Relaxed structures from a DFT study of a Ga vacancy near the interface of Al2O3 on Ga-terminated GaAs(001)

They can include metastable forms and reference structures, such as a clean host or a free molecule. Learned potentials proposed many of the starting structures, and made any amorphous part.

A periodic cell (Al56As48Ga55H2O95, net moment 1 μB), relaxed in r2SCAN:
256
Lattice="11.3358 0 0 0 11.3358 0 -0.0466 0.1965 31.2178" pbc="T T T"
Ga 8.673 8.691 0.145
Ga 2.582 8.819 0.229
Ga 8.171 2.736 0.256
O 1.724 4.072 0.267
Ga 5.806 5.487 0.312
Ga 0.137 11.246 0.311
Ga 5.277 0.46 0.5
Ga 2.856 2.891 1.001
As 9.816 4.288 1.386
As 1.261 7.15 1.475
As 7.064 7.257 1.483
As 4.099 10.048 1.718
As 9.892 10.05 1.738
As 1.327 1.32 1.93
As 6.968 1.461 1.883
As 4.37 4.437 1.952
Ga 8.451 5.73 2.922
Ga 11.207 2.953 3.003
Ga 2.688 5.832 3.038
Ga 5.603 8.588 3.009
Ga 11.286 8.522 3.056
Ga 8.441 0.031 3.2
Ga 5.691 2.959 3.338
Ga 2.77 11.331 3.314
As 9.828 1.548 4.525
As 1.316 4.34 4.458
As 9.836 7.115 4.457
As 4.15 7.212 4.475
As 6.986 9.947 4.54
As 4.188 1.499 4.625
As 7.119 4.424 4.586
As 1.3 9.908 4.605
Ga 11.226 0.079 5.941
Ga 11.25 5.732 5.919
Ga 5.569 5.787 5.92
Ga 8.424 8.523 5.927
Ga 5.602 0.059 5.998
Ga 2.714 2.932 5.955
Ga 8.449 2.933 5.997
Ga 2.765 8.552 5.994
As 1.309 1.484 7.37
As 7.006 1.507 7.39
As 9.858 4.337 7.396
As 4.156 4.354 7.351
As 1.324 7.137 7.377
As 6.98 7.166 7.381
As 4.164 9.987 7.397
As 9.806 9.984 7.358
Ga 2.726 0.058 8.803
Ga 8.396 0.062 8.809
Ga 5.551 2.914 8.795
Ga 11.229 2.885 8.811
Ga 2.744 5.741 8.809
Ga 8.401 5.736 8.796
Ga 5.581 8.586 8.827
Ga 11.249 8.584 8.791
As 4.134 1.475 10.207
As 9.815 1.458 10.234
As 1.321 4.303 10.19
As 6.975 4.326 10.216
As 4.133 7.194 10.233
As 9.808 7.177 10.194
As 1.318 9.99 10.25
As 6.959 10.021 10.252
Ga 2.679 2.845 11.621
Ga 8.354 2.851 11.646
Ga 11.24 5.737 11.583
Ga 5.566 5.777 11.63
Ga 8.419 8.609 11.639
Ga 5.512 0.078 11.71
Ga 2.736 8.591 11.728
Ga 11.234 11.398 11.703
As 4.106 4.298 12.925
As 9.833 4.29 12.948
As 6.955 7.25 13.029
As 1.261 1.519 13.131
As 6.944 1.464 13.121
As 1.283 7.119 13.059
As 9.82 9.979 13.112
As 4.056 10.076 13.213
Ga 8.419 5.727 14.269
Ga 5.439 2.937 14.433
Ga 2.69 5.601 14.405
Ga 11.247 8.542 14.545
Ga 8.466 0.097 14.592
Ga 11.107 2.906 14.56
Ga 5.594 8.683 14.564
Ga 2.611 0.201 14.74
As 6.942 4.419 15.617
As 4.169 7.029 15.672
As 9.789 7.004 15.806
As 1.315 4.27 15.945
As 9.917 1.394 16.026
As 4.068 1.686 16.034
As 1.341 9.801 16.147
As 7.085 9.998 16.081
Ga 8.187 2.807 16.886
Ga 5.733 5.88 17.12
Ga 5.711 0.358 17.248
Ga 0.126 5.941 17.273
Ga 2.859 8.134 17.338
Ga 8.338 8.145 17.363
O 0.102 10.017 17.436
Ga 2.35 2.724 17.646
O 6.868 1.769 17.895
O 6.692 7.345 17.906
O 1.13 7.438 17.917
H 4.992 5.006 18.176
O 1.442 1.31 18.256
O 8.554 3.721 18.437
O 9.66 8.167 18.746
O 4.153 8.365 18.657
Al 0.202 8.765 18.721
O 4.62 11.109 18.653
O 11.155 5.071 18.88
O 2.796 3.875 19.093
O 1.878 9.942 19.395
Al 1.159 0.221 19.546
Al 7.429 2.434 19.504
Al 9.892 3.881 19.649
Al 6.006 7.756 19.577
Al 3.592 9.614 19.805
Al 1.26 4.744 20.013
Al 5.163 0.538 20.092
Al 4.373 3.75 20.125
O 6.273 3.784 20.101
O 6.867 0.691 20.295
O 9.049 2.304 20.259
O 0.271 3.151 20.308
O 1.975 6.462 20.337
O 7.593 7.006 20.266
O 5.261 6.315 20.382
O 10.848 11.278 20.441
Al 9.139 7.76 20.467
O -0.006 8.501 20.533
O 6.137 9.322 20.5
O 4.338 2.029 20.655
Al 7.081 5.365 20.759
O 8.975 4.903 20.851
Al 3.617 6.598 21.036
O 1.797 0.921 21.105
O 8.848 9.404 21.072
Al 9.765 1.133 21.24
O 3.739 8.406 21.191
Al 7.411 10.493 21.21
O 4.142 10.877 21.184
O 3.487 4.675 21.334
Al 0.649 7.025 21.424
Al 10.532 9.838 21.474
O 0.309 5.244 21.614
Al 0.91 2.326 21.688
Al 3.37 1.108 21.852
O 9.962 7.127 22.049
O 8.605 0.282 22.174
Al 5.019 9.29 22.185
Al 9.962 5.253 22.347
O 6.801 5.269 22.529
O 10.785 1.807 22.555
O 2.214 2.825 22.796
O 6.497 10.36 22.831
O 3.599 6.524 22.955
O 1.091 7.668 23.023
O 6.044 7.904 23.029
Al 3.119 4.515 23.058
O 10.9 9.855 23.184
O 6.719 2.132 23.254
O 9.052 3.845 23.289
Al 5.451 6.21 23.358
O 4.05 0.857 23.462
Al 7.258 3.831 23.483
O 3.76 9.414 23.609
Al 7.706 0.365 23.72
O 4.735 4.357 23.703
Al 10.678 7.562 23.804
Al 2.703 7.915 23.765
Al 9.878 2.445 23.952
O 10.668 5.785 23.999
Al 7.147 8.897 24.055
O 1.571 0.751 24.271
Al 5.392 1.651 24.282
Al 0.436 10.742 24.429
O 8.312 10.189 24.501
Al 3.133 10.904 24.476
Al 1.607 2.616 24.608
O 2.102 4.466 24.56
O 8.824 7.805 24.668
O 8.809 1.396 24.823
O 11.206 3.079 24.91
O 1.794 9.755 25.03
O 5.366 6.306 25.114
O 6.477 0.503 25.203
O 6.903 4.237 25.156
Al 10.912 4.788 25.379
Al 5.097 4.469 25.476
O 2.367 7.214 25.464
O 11.063 8.2 25.513
Al 9.527 9.394 25.472
O 4.768 2.651 25.569
O 6.171 8.981 25.628
O 10.65 10.797 25.789
Al 2.292 5.49 26.007
O 4.034 11.411 25.955
Al 1.372 8.502 26.202
O 9.447 5.139 26.328
Al 7.835 1.168 26.4
O 2.081 2.336 26.381
Al 5.913 7.364 26.366
Al 5.692 10.544 26.374
Al 9.013 7.115 26.482
Al 3.751 1.747 26.621
Al 7.675 4.585 26.711
O 3.787 4.889 26.667
O 0.668 5.234 26.721
O 7.399 6.528 26.846
O 7.966 2.791 27.039
O 8.925 8.934 27.073
Al 10.578 11.098 27.52
O 6.713 0.18 27.617
O 4.653 7.252 27.598
O 2.118 9.029 27.746
O 9.115 0.692 27.792
Al 0.905 2.312 27.766
O 6.083 4.545 27.767
O 4.87 9.848 27.855
O 0.738 0.566 28.004
O 10.716 3.172 27.979
O 10.013 6.939 27.97
Al 10.458 5.191 28.072
O 4.382 1.693 28.245
Al 4.536 5.555 28.267
Al 9.058 2.659 28.423
Al 3.773 8.555 28.389
O 11.04 9.717 28.497
O 8.664 4.526 28.736
Al 9.694 8.561 28.745
Al 4.867 11.326 28.776
Al 1.451 10.363 28.906
O 1.885 2.838 29.134
O 3.091 5.367 29.171
Al 7.725 11.463 29.209
Al 6.984 4.865 29.269
O 3.052 11.291 29.295
Al 3.158 1.717 29.548
O 0.136 5.352 29.576
O 5.727 6.045 29.723
O 8.45 9.843 29.701
Al 1.744 4.572 29.809
O 8.322 1.851 29.874
O 3.53 8.48 30.069
O 6.039 11.454 30.097
H 10.786 0.957 30.398
O 9.799 7.723 30.454
O 1.189 10.146 30.697
O 6.913 4.209 30.901
O 3.943 1.958 31.083
Ga 10.87 6.256 31.127

A periodic cell (Al56As48Ga55H2O95, charge -3), relaxed in r2SCAN:
256
Lattice="11.3358 0 0 0 11.3358 0 -0.0466 0.1965 31.2178" pbc="T T T"
O 1.658 4.036 0.245
Ga 8.644 8.706 0.175
Ga 2.54 8.827 0.224
Ga 8.128 2.756 0.271
Ga 5.767 5.533 0.34
Ga 0.115 11.263 0.326
Ga 5.226 0.48 0.478
Ga 2.839 2.901 0.973
As 9.806 4.29 1.383
As 1.251 7.149 1.471
As 7.064 7.269 1.507
As 4.091 10.049 1.696
As 9.89 10.058 1.748
As 1.34 1.321 1.931
As 6.942 1.449 1.87
As 4.347 4.438 1.948
Ga 8.472 5.74 2.935
Ga 11.226 2.967 3
Ga 5.616 8.616 3.017
Ga 2.696 5.849 3.052
Ga 11.305 8.534 3.063
Ga 8.45 0.051 3.205
Ga 5.699 2.97 3.33
Ga 2.798 11.341 3.312
As 9.861 1.56 4.511
As 1.345 4.346 4.454
As 9.874 7.12 4.454
As 4.184 7.223 4.466
As 7.018 9.958 4.54
As 4.225 1.503 4.618
As 7.15 4.424 4.568
As 1.346 9.911 4.594
Ga 11.29 0.097 5.928
Ga 5.626 5.804 5.913
Ga 11.305 5.751 5.929
Ga 8.481 8.541 5.928
Ga 5.659 0.083 6.007
Ga 2.772 2.949 5.954
Ga 8.504 2.955 5.996
Ga 2.822 8.572 6
As 4.238 4.36 7.328
As 9.898 9.992 7.329
As 1.385 1.493 7.35
As 7.088 1.519 7.379
As 9.929 4.347 7.387
As 1.403 7.146 7.371
As 7.058 7.167 7.362
As 4.24 9.997 7.39
Ga 2.82 0.082 8.804
Ga 8.522 0.088 8.789
Ga -0.005 2.909 8.805
Ga 5.649 2.939 8.795
Ga 2.849 5.757 8.8
Ga 8.492 5.755 8.803
Ga 0.01 8.606 8.797
Ga 5.683 8.601 8.817
As 4.259 1.485 10.185
As 9.94 1.478 10.214
As 1.445 4.312 10.165
As 7.09 4.332 10.214
As 4.257 7.196 10.207
As 9.924 7.181 10.182
As 1.424 10.013 10.239
As 7.129 10.012 10.193
Ga 5.715 0.082 11.627
Ga 2.811 2.867 11.612
Ga 0.046 5.754 11.576
Ga 5.697 5.8 11.636
Ga 0.031 0.106 11.72
Ga 8.508 2.88 11.651
Ga 2.867 8.603 11.701
Ga 8.572 8.632 11.654
As 4.245 4.315 12.913
As 10.014 4.293 12.953
As 1.404 7.157 13.029
As 7.131 7.244 13.03
As 7.132 1.437 13.073
As 1.448 1.528 13.125
As 9.989 9.989 13.119
As 4.317 10.055 13.068
Ga 5.651 2.937 14.346
Ga 8.655 5.78 14.288
Ga 2.805 5.647 14.364
Ga 5.728 8.655 14.548
Ga 2.894 0.097 14.574
Ga 11.272 2.895 14.598
Ga 0.192 8.68 14.607
Ga 8.629 11.421 14.618
As 7.173 4.391 15.548
As 4.278 7.024 15.672
As 9.969 7.121 15.839
As 4.258 1.706 15.891
As 1.396 4.422 15.941
As 1.574 10.078 16.041
As 10.129 1.326 16.069
As 7.204 9.953 16.095
Ga 8.401 2.786 16.831
Ga 5.818 5.737 17.004
Ga 5.867 0.4 17.158
Ga 2.966 8.354 17.213
Ga 0.24 6.112 17.434
Ga 8.36 8.004 17.438
Ga 2.588 2.907 17.476
O 7.025 1.784 17.837
O 6.755 7.104 17.944
O 1.226 7.69 17.937
O 1.799 1.424 18.032
H 5.12 4.74 17.979
O 8.745 3.668 18.429
O 4.403 8.355 18.529
O 4.813 11.194 18.624
O 11.297 5.068 18.95
O 9.45 7.88 18.898
O 11.299 10.58 18.874
O 2.925 4.021 18.959
Al 0.739 9.044 19.036
Al 1.42 0.191 19.138
O 2.352 9.944 19.212
Al 7.561 2.459 19.427
Al 5.868 7.583 19.495
Al 10.051 3.837 19.675
Al 4.062 9.706 19.659
Al 5.231 0.768 20.037
O 6.404 3.794 20.055
Al 4.413 4.067 20.061
Al 1.402 4.671 20.136
O 4.917 6.038 20.199
O 6.933 0.732 20.266
O 9.083 2.311 20.332
O 0.327 3.096 20.341
O 1.86 6.549 20.323
O 6.11 9.288 20.413
O 7.344 6.922 20.467
Al 8.9 7.742 20.538
O 4.396 2.219 20.652
O 0.172 8.621 20.691
O 1.934 0.874 20.814
Al 7.243 5.201 20.814
O 9.035 4.856 20.899
Al 3.459 6.689 20.999
O 3.846 8.434 21.061
O 8.821 9.451 21.086
O 4.318 10.986 21.131
Al 7.345 10.507 21.182
O 10.951 0.222 21.313
O 3.077 4.598 21.274
Al 0.55 7.017 21.436
Al 9.58 1.247 21.536
Al 10.528 9.886 21.49
Al 0.721 1.903 21.584
Al 3.386 1.159 21.713
O 0.312 5.231 21.711
O 9.906 7.124 22.015
Al 4.981 9.292 22.164
O 8.406 0.307 22.297
Al 9.978 5.241 22.399
O 6.642 5.197 22.512
O 10.611 2.127 22.713
O 2.006 2.654 22.776
O 6.42 10.301 22.844
O 3.527 6.595 22.865
Al 2.842 4.327 22.979
O 5.968 7.872 23.027
O 1.022 7.63 23.062
O 6.568 2.136 23.279
Al 5.296 6.199 23.284
O 10.661 9.603 23.325
O 3.892 0.842 23.408
O 8.882 3.95 23.445
Al 7.108 3.82 23.519
O 3.643 9.409 23.542
O 4.493 4.337 23.611
Al 7.534 0.353 23.795
Al 10.613 7.653 23.776
Al 2.62 7.894 23.763
O 10.565 5.851 24.049
Al 9.696 2.547 24.115
Al 7.05 8.876 24.063
O 1.361 0.652 24.231
Al 5.211 1.638 24.241
Al 0.278 10.62 24.438
Al 2.978 10.883 24.392
Al 1.373 2.53 24.545
O 1.921 4.399 24.538
O 8.128 10.213 24.634
O 8.667 7.82 24.691
O 8.633 1.418 24.895
O 1.684 9.683 25.01
O 11.042 3.089 25.091
O 5.189 6.27 25.054
O 6.286 0.515 25.216
O 6.678 4.198 25.182
Al 4.869 4.444 25.37
Al 10.789 4.832 25.414
O 4.56 2.636 25.511
O 2.285 7.172 25.467
Al 9.392 9.374 25.489
O 10.936 8.154 25.585
O 6.003 8.95 25.606
O 10.524 10.77 25.812
O 3.866 11.366 25.904
Al 2.165 5.444 25.974
Al 1.265 8.444 26.203
O 1.918 2.266 26.332
Al 5.759 7.323 26.304
Al 5.536 10.519 26.332
Al 7.676 1.166 26.436
O 9.303 5.127 26.358
Al 8.882 7.1 26.488
Al 3.584 1.695 26.566
Al 7.496 4.576 26.701
O 3.665 4.861 26.66
O 0.559 5.254 26.749
O 7.249 6.503 26.801
O 7.834 2.796 27.081
O 8.804 8.914 27.107
Al 10.452 11.076 27.536
O 4.543 7.223 27.584
O 6.582 11.491 27.616
Al 0.779 2.296 27.736
O 2.007 9.002 27.746
O 8.985 0.672 27.816
O 4.744 9.839 27.83
O 5.995 4.531 27.85
O 0.61 0.553 28.016
O 10.605 3.165 28.019
O 9.854 6.912 28.005
Al 10.334 5.177 28.108
O 4.27 1.671 28.176
Al 4.463 5.532 28.268
Al 3.671 8.536 28.37
Al 8.946 2.67 28.451
O 10.934 9.704 28.518
Al 4.788 11.324 28.739
O 8.595 4.519 28.812
Al 9.59 8.544 28.758
Al 1.351 10.353 28.899
O 1.794 2.831 29.083
O 3.05 5.325 29.207
Al 7.64 11.453 29.21
Al 6.919 4.887 29.317
O 2.958 11.29 29.273
Al 3.074 1.717 29.504
O 0.074 5.364 29.572
O 8.364 9.84 29.727
Al 1.667 4.551 29.791
O 5.681 6.092 29.752
O 8.233 1.846 29.894
O 3.462 8.469 30.053
O 5.952 11.455 30.072
H 10.756 0.986 30.426
O 9.755 7.732 30.474
O 1.129 10.138 30.695
O 6.854 4.231 30.946
O 3.897 1.973 31.023
Ga 10.833 6.266 31.137

A periodic cell (Al56As48Ga55H2O95, charge -3), relaxed in r2SCAN:
256
Lattice="11.3358 0 0 0 11.3358 0 -0.0466 0.1965 31.2178" pbc="T T T"
O 1.694 4.037 0.217
Ga 8.665 8.695 0.174
Ga 2.568 8.82 0.233
Ga 8.147 2.75 0.279
Ga 5.782 5.525 0.334
Ga 0.14 11.259 0.329
Ga 5.243 0.475 0.479
Ga 2.854 2.898 0.972
As 9.818 4.288 1.388
As 1.265 7.146 1.472
As 7.072 7.266 1.504
As 4.106 10.051 1.703
As 9.903 10.057 1.746
As 1.35 1.326 1.937
As 6.951 1.449 1.874
As 4.358 4.438 1.95
Ga 8.476 5.739 2.944
Ga 11.23 2.966 3.018
Ga 5.623 8.613 3.03
Ga 2.704 5.847 3.064
Ga 11.312 8.532 3.069
Ga 8.456 0.047 3.212
Ga 5.703 2.967 3.34
Ga 2.807 11.341 3.321
As 9.857 1.562 4.522
As 1.342 4.354 4.467
As 9.873 7.124 4.462
As 4.181 7.228 4.48
As 4.225 1.507 4.631
As 7.149 4.424 4.576
As 1.351 9.911 4.598
As 7.018 9.963 4.551
Ga 11.293 0.099 5.934
Ga 5.617 5.798 5.927
Ga 8.477 8.545 5.943
Ga 5.654 0.086 6.03
Ga 2.762 2.953 5.971
Ga 8.492 2.954 6.016
Ga 11.299 5.76 5.951
Ga 2.814 8.574 6.026
As 4.216 4.366 7.347
As 9.899 10.003 7.332
As 1.371 1.5 7.365
As 7.072 1.528 7.409
As 9.917 4.351 7.404
As 1.384 7.156 7.405
As 7.041 7.172 7.367
As 4.218 10.015 7.414
Ga 2.797 0.105 8.847
Ga 8.53 0.095 8.803
Ga 5.601 2.932 8.829
Ga 11.313 2.91 8.829
Ga 2.826 5.755 8.838
Ga 8.471 5.762 8.813
Ga -0.005 8.639 8.832
Ga 5.659 8.602 8.825
As 1.432 4.284 10.208
As 7.051 4.344 10.215
As 4.212 7.225 10.227
As 9.902 7.191 10.193
As 7.121 10.018 10.168
As 4.237 1.481 10.253
As 9.938 1.482 10.258
As 1.41 10.036 10.289
Ga 8.453 2.881 11.643
Ga 0.033 5.763 11.572
Ga 5.657 5.826 11.624
Ga 8.506 8.629 11.641
Ga 2.773 2.84 11.72
Ga 5.639 11.287 11.665
Ga 0.049 0.138 11.808
Ga 2.89 8.671 11.785
As 4.187 4.388 12.939
As 9.898 4.379 12.921
As 7.055 1.436 13.042
As 1.354 7.179 13.031
As 7.011 7.309 13.045
As 9.904 10.018 13.1
As 4.127 10.217 13.211
As 1.399 1.558 13.318
Ga 8.511 5.824 14.249
Ga 5.612 2.978 14.285
Ga 2.801 5.756 14.425
Ga 11.146 2.991 14.506
Ga 5.514 8.692 14.545
Ga 8.563 0.131 14.577
Ga 0.017 8.658 14.568
As 2.042 9.619 15.486
As 7.118 4.39 15.555
Ga 2.193 0.602 15.747
As 9.894 7.066 15.831
As 1.363 4.412 15.902
As 4.157 7.104 15.895
As 10.098 1.372 16
As 4.326 1.826 15.986
As 7.139 9.983 16.032
Ga 8.417 2.834 16.823
Ga 5.79 5.757 17.02
Ga 5.937 0.446 17.18
Ga 8.3 8.093 17.321
Ga 2.678 2.997 17.441
Ga 0.235 6.046 17.36
O 1.864 1.266 17.645
Ga 2.771 8.522 17.598
O 7.093 1.809 17.862
O 6.843 7.09 17.954
O 0.972 7.709 17.96
H 5.193 4.759 18.095
O 8.782 3.717 18.42
O 4.527 8.316 18.612
O 0.048 10.53 18.598
O 4.957 11.238 18.661
Al 11.231 8.848 18.823
O 9.521 8.134 18.858
O 2.621 9.959 18.94
Al 1.538 11.364 18.927
O 2.918 4.009 18.971
O 11.305 5.115 18.95
Al 7.619 2.507 19.428
Al 5.954 7.583 19.497
Al 10.093 3.872 19.653
Al 4.241 9.736 19.67
Al 4.47 4.1 20.044
Al 5.303 0.829 20.077
O 6.467 3.814 20.079
Al 1.435 4.713 20.121
O 7.002 0.778 20.322
O 9.145 2.342 20.314
O 0.377 3.115 20.277
O 5.012 6.063 20.267
O 1.935 6.593 20.29
O 7.459 6.951 20.429
O 6.159 9.318 20.44
O 1.996 0.86 20.595
Al 8.983 7.796 20.561
O 0.047 8.635 20.632
O 4.428 2.265 20.651
Al 7.302 5.231 20.815
O 9.092 4.879 20.886
Al 3.525 6.75 20.997
O 3.869 8.499 21.092
O 8.843 9.479 21.122
O 4.37 11.032 21.136
O 10.977 0.204 21.159
O 3.119 4.629 21.246
Al 7.377 10.54 21.212
Al 0.764 1.846 21.431
Al 0.618 7.068 21.386
Al 9.624 1.247 21.491
Al 10.536 9.911 21.574
Al 3.375 1.192 21.679
O 0.356 5.28 21.658
O 9.923 7.136 22.044
Al 5.026 9.316 22.194
O 8.499 0.307 22.32
Al 10.036 5.256 22.381
O 6.739 5.227 22.521
O 10.706 2.071 22.659
O 2.099 2.56 22.65
Al 2.938 4.255 22.925
O 3.601 6.622 22.851
O 6.469 10.333 22.862
O 1.073 7.68 23.011
O 6.038 7.892 23.016
O 6.635 2.131 23.273
Al 5.363 6.214 23.261
O 10.724 9.637 23.348
O 3.935 0.842 23.388
O 8.961 3.923 23.409
Al 7.179 3.819 23.506
O 4.577 4.332 23.566
O 3.709 9.412 23.566
Al 2.677 7.897 23.743
Al 7.6 0.355 23.807
Al 10.671 7.637 23.78
O 10.648 5.835 24.033
Al 9.77 2.506 24.059
Al 7.11 8.877 24.073
O 1.419 0.635 24.212
Al 5.268 1.62 24.221
Al 3.045 10.886 24.394
Al 1.431 2.493 24.493
O 2.006 4.323 24.461
Al 0.347 10.612 24.487
O 8.196 10.204 24.632
O 8.73 7.809 24.696
O 8.702 1.414 24.891
O 11.103 3.065 25.039
O 5.25 6.268 25.03
O 1.755 9.681 25.031
O 6.349 0.512 25.215
O 6.742 4.197 25.167
Al 4.933 4.439 25.337
Al 10.808 4.797 25.396
O 2.317 7.141 25.421
O 4.616 2.633 25.481
Al 9.451 9.365 25.501
O 11.004 8.161 25.566
O 6.06 8.947 25.607
O 10.574 10.765 25.833
Al 2.207 5.4 25.908
O 3.93 11.375 25.897
Al 1.331 8.419 26.199
O 1.964 2.251 26.302
O 9.338 5.116 26.342
Al 5.8 7.316 26.295
Al 5.589 10.516 26.34
Al 7.73 1.157 26.434
Al 8.913 7.088 26.49
Al 3.639 1.707 26.553
O 3.71 4.849 26.61
Al 7.535 4.561 26.704
O 0.613 5.212 26.694
O 7.285 6.494 26.802
O 7.868 2.784 27.076
O 8.849 8.9 27.107
O 4.576 7.216 27.563
Al 10.495 11.074 27.556
O 6.63 11.481 27.612
Al 0.82 2.291 27.709
O 2.05 8.981 27.746
O 9.029 0.673 27.817
O 6.02 4.519 27.831
O 4.783 9.832 27.827
O 0.656 0.549 28.011
O 10.636 3.157 27.993
O 9.906 6.899 27.987
Al 10.356 5.159 28.102
O 4.307 1.669 28.169
Al 4.488 5.522 28.239
Al 8.979 2.654 28.447
Al 3.714 8.524 28.375
O 10.975 9.695 28.524
Al 4.813 11.317 28.74
O 8.615 4.512 28.786
Al 9.632 8.531 28.762
Al 1.393 10.342 28.904
O 1.831 2.831 29.056
O 3.054 5.336 29.147
Al 7.667 11.447 29.218
Al 6.935 4.873 29.308
O 2.993 11.285 29.263
Al 3.103 1.715 29.495
O 0.094 5.349 29.559
O 5.688 6.069 29.737
O 8.396 9.834 29.72
Al 1.694 4.549 29.765
O 8.26 1.841 29.892
O 3.496 8.472 30.056
O 5.978 11.451 30.069
H 10.788 0.971 30.413
O 9.773 7.716 30.465
O 1.166 10.139 30.697
O 6.878 4.224 30.936
O 3.914 1.968 31.018
Ga 10.859 6.249 31.137
